DFT results

Q: What does PBEsol on HSE06 geometries give for an Ag atom occupying a Si lattice site in zincblende Si0.5Ge0.5 (ordered alloy phase, net charge -2, electron spin 1/2, defect symmetry close to C1)?
A: The net unpaired spin on all silver atoms combined is 0.13 electrons, the net unpaired spin on all germanium atoms combined is 0.54 electrons and the net unpaired spin on all silicon atoms combined is 0.33 electrons.

Q: What does r2SCAN on HSE06 geometries give for Ag on Ga's site in beta-Ga2O3 (space group C2/m) (charge -1, spin 1/2, on the Ga site with 6 O at a mean 2.00 Å, about C1 symmetry)?
A: The net unpaired spin on all silver atoms combined is 0.51 electrons, the net unpaired spin on all gallium atoms combined is 0.01 electrons and the net unpaired spin on all oxygen atoms combined is 0.48 electrons.

Q: What does r2SCAN on HSE06 geometries give for Ag on Ga's site in wurtzite GaN (space group P63mc) (charge -1, spin 1/2, about C3v symmetry)?
A: The net unpaired spin on all silver atoms combined is 0.30 electrons, the net unpaired spin on all gallium atoms combined is 0.00 electrons and the net unpaired spin on all nitrogen atoms combined is 0.70 electrons.

Q: What does r2SCAN on HSE06 geometries give for an Ag atom occupying a Zn lattice site paired with a Zn vacancy defect in wurtzite zinc monoxide (space group No. 186) (net charge -2, electron spin 1/2, roughly Cs local symmetry)?
A: The net unpaired spin on all silver atoms combined is 0.39 electrons, the net unpaired spin on all oxygen atoms combined is 0.56 electrons and the net unpaired spin on all zinc atoms combined is 0.04 electrons.